Calculated properties

Formula, Space group, System, Method, Remark, Result
V2OF4, P-1, "Sn substituting for V, 1 in 8", BEEF-vdW, -, cell spin magnetic moment 13 μB; largest local magnetic moment (spin contribution) 2.054 μB
rhombohedral bismuth ferrite, R3c, "Mo-on-Fe substitution, 1 in 6", GGA-PBEsol, "doubtful: the moment doesn't fit the electron count, so bands are partly filled on this k-mesh", cell spin magnetic moment 2.68 μB; largest local magnetic moment (spin contribution) 3.517 μB
hexagonal barium nickelate, P6_3mc, "Se-on-Ni substitution, 1 in 6", r²SCAN, -, cell spin magnetic moment 2 μB; largest local magnetic moment (spin contribution) 1.562 μB
orthorhombic Ag3NbSe2Te2, Cmm2, "neutral native Nb interstitial, 32-atom cell", r2SCAN+D3(BJ), -, cell spin magnetic moment 1 μB; largest local magnetic moment (spin contribution) 0.572 μB
ilmenite-type ZnGeO3, R-3, "Fe substituting for Ge, 1 in 8", rSCAN, -, cell spin magnetic moment 2 μB; largest local magnetic moment (spin contribution) 1.871 μB
trigonal ClSbTe, P3m1, "neutral missing Cl atom, 27-atom cell", DD-PBE0, -, cell spin magnetic moment 1 μB; largest local magnetic moment (spin contribution) 0.119 μB
orthorhombic Fe3O3Se2Sr2, Pbam, "As-on-Se substitution, 1 in 8", HSE, -, cell spin magnetic moment 49 μB; largest local magnetic moment (spin contribution) 3.840 μB
triclinic Ga8S5Se3, P1, "neutral missing Ga atom (site 2 of 8), 32-atom cell", TASK, doubtful, cell spin magnetic moment 1 μB
orthorhombic AgCu2PS4, Pmn2_1, "Pt-on-Cu substitution, 1 in 8", r2SCAN+rVV10, -, cell spin magnetic moment 1 μB; largest local magnetic moment (spin contribution) 0.349 μB
triclinic FH4MnO5P, P-1, "neutral missing O atom (site 5 of 5), 24-atom cell", rVV10, -, cell spin magnetic moment 10 μB; largest local magnetic moment (spin contribution) 4.340 μB
trigonal CaF6NaY, P3, "neutral H interstitial, 27-atom cell", GGA-PBEsol, -, cell spin magnetic moment 1 μB
cubic AlCoMn2, F-43m, "Hg-on-Al substitution, 1 in 8", GGA-PBEsol, doubtful, cell spin magnetic moment 15.1 μB; largest local magnetic moment (spin contribution) 2.587 μB